DFT results

When trigonal C2SiW in P3m1 is calculated with DFT (r2SCAN), the density of states within about 0.2 eV of the Fermi level is 0.259 states/eV per atom and the mean Fermi velocity is 4.763 10⁵ m/s.
When the (11-20) surface of L11 PtCu in R-3m (8.2 Å film) is calculated with DFT (PBE), the density of states within about 0.2 eV of the Fermi level is 0.863 states/eV per atom.
When Sb substituting for W in WMo3S8 in P-6m2 (1 in 4) is calculated with PBE+D3(BJ), the substitution energy is 5.70 eV.
We ran DFT (PBE) on the (11-20) facet of rhombohedral ordered PbS0.5Se0.5 in R-3m (8.6 Å film) and found that its ionization potential is 4.70 eV.
We ran MACE-MPA-0 (machine-learned potential) on HfMoN2 in P-6m2 (remark: doubtful: it relaxed to a cell whose proportions differ from the given one's by over 8%; without LO-TO splitting) and found that its highest zone-center phonon is 440 cm-1.
When the (110) facet of tetragonal AlNbRu2 in P4/mmm (6.5 Å film) is calculated with DFT-LDA, the density of states within about 0.2 eV of the Fermi level is 0.761 states/eV per atom.
When the (010) facet of hexagonal Si2TaTi in P-6m2 (7.3 Å film) is calculated with DFT (r2SCAN), the density of states within about 0.2 eV of the Fermi level is 0.720 states/eV per atom.
We ran DFT (r2SCAN) on germanium at the gallium position (Ge_Ga) in tetragonal AlGaSe4Zn in I-4 (1 in 5) and found that its net spin moment of the cell is 1 μB and its largest spin moment on one atom is 0.157 μB.
We ran DFT (PBEsol) on monoclinic PdSSe in P21/c (remark: doubtful) and found that its lattice constant a is 7.205 Å.
We ran r2SCAN+rVV10 on a 2D form of rhombohedral BN (4 layers) and found that its hole mass (harmonic mean over directions) is 1.148 m_e.
We ran PET-MAD-S 1.6 (machine-learned potential) on the (11-20) facet of rhombohedral InO4ScZn in R3m (3.4 Å film) and found that its surface energy is 1.02 J/m2.
We ran DFT (r2SCAN) on the (11-20) surface of hcp Hf in P63/mmc (8.0 Å film) and found that its work function is 3.15 eV. As measured, Hf (P63/mmc) has a work function of 3.53 eV (Richardson plot, bulk metal, thermionic emission).